DFT results

- Ag2InGaGeO6 (C2, #5): GGA-PBEsol bulk modulus B0 107 GPa